CCSD(T) embedded in RPA+ predicts that migration of the H interstitial in ZnSe (1+ charge state) (remark: this method missed its lab check) has an activation energy for 3D migration of 0.61 eV.
HSE06 hybrid DFT gives Au migration by the interstitial mechanism in BN (zinc-blende, charge -1) (remark: this method missed its lab check) an activation energy for 3D migration of 5.78 eV.
r2SCAN meta-GGA predicts that migration of the In interstitial in monoclinic ZrO2 (1+ charge state) (remark: this method missed its lab check) has an E_mig (within the (1 0 0) plane) of 2.11 eV.
r2SCAN meta-GGA predicts that H migration by the interstitial mechanism in Al2O3 (θ-phase, charge +1) (remark: this method missed its lab check) has an E_mig for diffusion along [0 1 0] of 0.32 eV.
RPA+ on HSE06's orbitals predicts that O diffusion via vacancies in hexagonal La2O3 (2+ charge state) (remark: not checked against measurements) has an energy barrier of the shortest elementary jump (2.89 Å) of 0.78 eV.
r2SCAN meta-GGA predicts that vacancy-assisted diffusion of substitutional Mg on Al sites in AlAs (4- charge state) (remark: The guest and the vacancy have formal charges of one sign, so they may repel, and be kept together only by the definition; In r2SCAN a form with the empty site further from the guest, or the host further rearranged, lies up to 0.3 eV below the lowest compact form; The r2SCAN search in 216 sites also met a path whose top is at only about 1.5 eV) has a migration barrier for 3D diffusion of 1.81 eV and a peak energy of the highest guest-atom jump of 0.90 eV.
r2SCAN meta-GGA predicts that migration of the H interstitial in bulk 2H-MoS2 (P6_3/mmc, no. 194) (1- charge state) has an E_mig within the (0 0 1) plane of 0.29 eV and an upper bound on the 3D migration barrier of 1.19 eV.
HSE06 hybrid DFT gives migration of the Pd interstitial in 4H-SiC (P6_3mc, no. 186) (neutral charge state) an E_mig within the (0 0 1) plane of 0.82 eV.
RPA+ on HSE06's orbitals gives migration of the Ni interstitial in AlN (2+ charge state, unpaired electrons: 2) (remark: this method missed its lab check) an E_mig (within the (0 0 1) plane) of 2.03 eV.
RPA+ on r2SCAN's orbitals gives migration of the Mg interstitial in bixbyite Y2O3 (2+ charge state) (remark: this method missed its lab check) an activation energy for 3D migration of 1.06 eV.
r2SCAN on a learned potential's paths predicts that Mn diffusion via vacancies in Mn5SiB2 (I4/mcm, no. 140) (path: the easiest) has a barrier height for migration of 2.16 eV.
r2SCAN meta-GGA predicts that migration of the He interstitial in Ge (neutral charge state) has a migration barrier for 3D diffusion of 0.62 eV.
HSE06 hybrid DFT gives Fe migration by the interstitial mechanism in ZnO (P63mc) (wurtzite, charge +2, unpaired electrons: 4) an E_mig within the (0 0 1) plane of 0.49 eV.
r2SCAN meta-GGA predicts that migration of the As interstitial in β-Si3N4 (1- charge state) (remark: this method missed its lab check) has an E_mig for diffusion along [0 0 1] of 0.38 eV.
RPA+ on r2SCAN's orbitals predicts that Sb migration by the interstitial mechanism in GaN (wurtzite, charge -1) (remark: In r2SCAN a form with the displaced host atom further from the guest, or the host further rearranged, lies up to 0.3 eV below the lowest compact form; this method missed its lab check) has an E_mig (within the (0 0 1) plane) of 2.00 eV.
HSE06 hybrid DFT gives Ga diffusion via vacancies in β-Ga2O3 (3- charge state) (remark: not checked against measurements) an activation energy for one hop over the second-shortest distance (3.11 Å) of 2.37 eV.